Calculated properties

According to PBEsol on HSE06 geometries, the Y–S complex (Y(Hf)–S(O)) in monoclinic hafnium oxide (charge 0, spin 1/2, on the O site with 3 Hf at a mean 2.08 Å, about C1 symmetry, nucleus: Hf with 7 O at 2.06 to 2.27 Å and 1 S at 2.76 Å, 2.76 Å from the atom with the most spin) (remark: this charge is never the stable one) has a net spin on the atom (in its Voronoi cell) of -0.004 electrons.

According to DD-PBE0 on HSE06 geometries, Ag on the Si site in 3C-silicon carbide (3C polytype, charge +1, spin 1, about C3v symmetry, nucleus: Si with 4 C at 1.85 to 1.88 Å, 1.85 Å from the atom with the most spin, mean of 6 alike) has a net spin on the atom (in its Voronoi cell) of 0.012 electrons.